Calculated properties

[r²SCAN] CaCoGa5 in P4/mmm: elastic constant (C11) = 163 GPa, elastic constant (C12) = 29.5 GPa, elastic constant (C13) = 43.7 GPa, elastic constant (C33) = 140 GPa, elastic constant (C44) = 56.0 GPa, elastic constant (C66) = 46.2 GPa
[r²SCAN] ZnTi3N2 in P6_3/mmc: absorption of a small sphere in water (400 to 700 nm) = 16 μm²/μm³, absorption of a small sphere in water (700 to 1350 nm) = 4.5 μm²/μm³
[r²SCAN] CaFe2PN in Cmcm: mean Bader basin volume (Ca) = 11.6 Å³, mean Bader basin volume (Fe) = 11.2 Å³, mean Bader basin volume (P) = 18.8 Å³, mean Bader basin volume (N) = 13.6 Å³
[r²SCAN] calcite calcium carbonate in R-3c: shear modulus = 33.4 GPa, Young's modulus = 88.4 GPa, Poisson ratio = 0.32, density = 2.71 g/cm³, hydrostatic bulk modulus = 79.3 GPa, universal anisotropy index = 1.9 [measured: shear modulus 32 GPa (calcite, isotropic polycrystal average), Young's modulus 84 GPa (calcite, polycrystal, quasi-isotropic average), Poisson's ratio 0.314 (calcite, 298 K, Hill average from measured single-crystal stiffnesses, ultrasonic pulse), density 2.71 g/cm³ (trigonal (marble)), bulk modulus 73.3 GPa (calcite, 298 K)]
[HSE] LuCuZrS4 in Imma: theoretical least direct gap = 0.76 eV, theoretical band gap with spin-orbit coupling = 0.75 eV, theoretical least direct gap with spin-orbit coupling = 0.75 eV
[r²SCAN] Y6SiSe5 in C2/m: wavelength (dip in reflectance) = 620 nm, reflectance (dip in reflectance) = 12 %
[r2SCAN+rVV10] NiPSe4 in C2/m: states at the Fermi level per eV per atom of its element (Ni 3d) = 0.72, states at the Fermi level per eV per atom of its element (P 3p) = 0.042, states at the Fermi level per eV per atom of its element (Se 4p) = 0.40
[HSE] MnPO4 (manganese(III) orthophosphate) in C2/c: sizes of the largest moments within atomic spheres (Mn) = 3.23 μB
[r2SCAN+rVV10] Cs4CuAgAs2 in C2/m: volume = 34.6 Å³/atom
[r2SCAN+SOC] Bi2GeS4 in R-3m: valence spin splitting = 0.00 meV, valence spin splitting coefficient α = 0.00 eV Å, conduction spin splitting = 0.00 meV, conduction spin splitting coefficient α = 0.00 eV Å
[r²SCAN] ScNiZn2 in Cmcm: width of hyperbolic range = 0.00 eV, mean interband ε2 from 800 to 2500 nm = 36
[r²SCAN] Zr3TaZn8 in R3m: mean Bader charge (Zr) = 1.17 e, mean Bader charge (Ta) = 0.37 e, mean Bader charge (Zn) = -0.49 e
[r2SCAN+rVV10] InSn2Se3 in I4/mmm: formation energy = -0.47 eV/atom
[r²SCAN] La6Ag5Zn in Immm: volume = 27.6 Å³/atom
[r²SCAN] Ca3PdIn3Si2 in P-62m: states at the Fermi level per eV per atom of its element (Ca 3d) = 0.20, states at the Fermi level per eV per atom of its element (Pd 4d) = 0.060, states at the Fermi level per eV per atom of its element (In 5s) = 0.048, states at the Fermi level per eV per atom of its element (In 5p) = 0.28, states at the Fermi level per eV per atom of its element (Si 3p) = 0.27
[r²SCAN] Cr3RhN in Pm-3m: interband ε2 (0.5 eV) = 77, interband ε2 (0.75 eV) = 33, interband ε2 (1 eV) = 32, interband ε2 (1.25 eV) = 29, interband ε2 (1.5 eV) = 31, interband ε2 (2 eV) = 23